Calculated properties

Sc4NiPd2Zn (R-3m) by HSE06 hybrid DFT → average volume per atom 18 Å^3/atom
In2Ga4AlSb7 (R3m), +4.5% biaxial strain in the (11-20) plane, other dimensions held by DFT (PBEsol) → computed band gap Eg 0.0 eV
Co4CuAl5 (R-3m), +2% biaxial strain in the (0001) plane by CHGNet 0.3.0 (machine-learned potential) → average volume per atom 12 Å^3/atom
Cu9In2Ge (P4/mmm) by WC → ΔHf 0.0 eV per atom